## bilayer of α-In2Se3 (fourfold side down) on α-In2Se3 (fourfold side up) with its upper layer shifted 7/12 of the cell's long diagonal from AcBbA AcCbA stacking, sites lettered from the bottom, anions in capitals, AcBbA BaAcB is at 1/3
r2SCAN+rVV10 results
remark: not checked against measurements
energy relative to AcBbA BaAcB stacking: 9.92 meV per unit cell
interlayer separation measured between the facing planes of atoms: 3.168 Å

## bilayer of α-In2Se3-type Ga2Se3 (fourfold side down) on α-In2Se3-type Ga2Se3 (fourfold side up) with its upper layer shifted 5/12 of the cell's long diagonal from AcBbA AcCbA stacking, sites lettered from the bottom, anions in capitals, AcBbA BaAcB is at 1/3
r2SCAN+rVV10 results
remark: not checked against measurements
energy relative to AcBbA BaAcB stacking: 7.25 meV per unit cell
interlayer separation measured between the facing planes of atoms: 3.371 Å